We ran revTPSS on Nb2MoVSe8 (space group Pm) (remark: doubtful) and found that its mean density of states in a window of roughly ±0.4 eV centred on EF is 0.697 states/eV per atom. We ran GGA-PBEsol on NbNi9Ga2 (space group P4/mmm) (under biaxial strain of -1% in the (001) plane) (remark: doubtful: the average over energy may be far from the value at the Fermi level itself, and can even change the other way) and found that its mean density of states in a window of roughly ±0.4 eV centred on EF is 0.532 states/eV per atom. When hexagonal copper monoselenide (+3% biaxial strain in (0001), no Poisson relaxation) is calculated with GGA-PBEsol, the mean density of states in a window of roughly ±0.4 eV centred on EF is 0.390 states/eV per atom, the E_strain is 21.64 meV per atom and the average of the two in-plane principal stresses (tension taken as positive) is 5.603 GPa. When HfWV2O8 (space group Cmm2) is calculated with PBEsol+U, the mean density of states in a window of roughly ±0.4 eV centred on EF is 0.271 states/eV per atom, the spin polarisation in the vicinity of the Fermi level is 84.58 % and the maximum spin magnetic moment on a single atom is 1.827 Bohr magnetons. We ran PBE+D3(BJ) on TaW2MoSe8 (space group Pmm2) (under biaxial strain of -2% in the (010) plane) (remark: doubtful) and found that its mean density of states in a window of roughly ±0.4 eV centred on EF is 0.277 states/eV per atom. We ran r²SCAN on GeSi14C (space group P3m1) and found that its mean density of states in a window of roughly ±0.4 eV centred on EF is 0.056 states/eV per atom. When Co3Pd (space group Imm2) (opposite spins on successive (100) layers) is calculated with GGA-PBE, the mean density of states in a window of roughly ±0.4 eV centred on EF is 1.820 states/eV per atom, the maximum spin magnetic moment on a single atom is 1.773 Bohr magnetons and the energy difference ΔE relative to the calculation started from ferromagnetic (FM) order is 257.8 meV per Co atom. We ran r²SCAN on ordered PdSi0.25Ge0.75 (space group P2_1/m) (under 9 GPa) and found that its mean density of states in a window of roughly ±0.4 eV centred on EF is 0.252 states/eV per atom. We ran RPBE on RuCo2PtSi8 (space group P4/mmm) and found that its mean density of states in a window of roughly ±0.4 eV centred on EF is 0.350 states/eV per atom. When HfZrVN3 (space group P-3m1) (P-3m1 order with 33% unlike pairs) is calculated with LDA, the mean density of states in a window of roughly ±0.4 eV centred on EF is 0.507 states/eV per atom. When HfTi2NbSi8 (space group Amm2) (+4.5% biaxial strain in (001), no Poisson relaxation) is calculated with GGA-PBEsol, the mean density of states in a window of roughly ±0.4 eV centred on EF is 0.388 states/eV per atom, the E_strain is 64.55 meV per atom and the average of the two in-plane principal stresses (tension taken as positive) is 14.11 GPa. When Ti2V2CN (space group C2/m) (+1% biaxial strain in the (001) plane) is calculated with GGA-PBEsol, the mean density of states in a window of roughly ±0.4 eV centred on EF is 0.634 states/eV per atom, the E_strain is 3.330 meV per atom and the average of the two in-plane principal stresses (tension taken as positive) is 4.668 GPa. When SnPbSi2Ge4 (space group Pm) is calculated with r²SCAN, the mean density of states in a window of roughly ±0.4 eV centred on EF is 0.065 states/eV per atom. We ran r²SCAN on WCoGe (space group P-62m) (spin polarisation off) and found that its mean density of states in a window of roughly ±0.4 eV centred on EF is 1.037 states/eV per atom. When W2AlN3 (space group P3m1) is calculated with r2SCAN+D3(BJ)+SOC, the mean density of states in a window of roughly ±0.4 eV centred on EF is 0.522 states/eV per atom. When Sn2Si4C5Ge (space group P3m1) is calculated with LDA, the mean density of states in a window of roughly ±0.4 eV centred on EF is 0.158 states/eV per atom. We ran PBE+D3(BJ) on copper(II) oxide (space group P6_3/mmc) (under biaxial strain of +3% in the (0001) plane) (remark: doubtful) and found that its mean density of states in a window of roughly ±0.4 eV centred on EF is 1.061 states/eV per atom. We ran LDA on ordered ZrW0.5Mo0.5S4 (space group Pm) (under biaxial strain of +3% in the (001) plane) and found that its mean density of states in a window of roughly ±0.4 eV centred on EF is 0.594 states/eV per atom. We ran LDA on Ga12P6BiSb4As (space group Cm) (on the lattice of In12P6BiSb4As) and found that its mean density of states in a window of roughly ±0.4 eV centred on EF is 0.133 states/eV per atom. We ran r²SCAN on SnRuSe4 (space group Cmmm) and found that its mean density of states in a window of roughly ±0.4 eV centred on EF is 0.800 states/eV per atom. We ran LDA on ordered Mg0.5Hg0.5O (space group Amm2) and found that its mean density of states in a window of roughly ±0.4 eV centred on EF is 0.083 states/eV per atom. We ran GGA-PBE on Mo4Co3Ni5Sn4 (space group P-43m) and found that its mean density of states in a window of roughly ±0.4 eV centred on EF is 1.270 states/eV per atom. When ReWMo2S8 (space group P-6m2) is calculated with optB88-vdW, the mean density of states in a window of roughly ±0.4 eV centred on EF is 0.251 states/eV per atom. When SrLiSn (space group P63/mmc) (+1.5% biaxial strain in the (0001) plane) is calculated with PBEsol+SOC (remark: doubtful), the mean density of states in a window of roughly ±0.4 eV centred on EF is 0.215 states/eV per atom.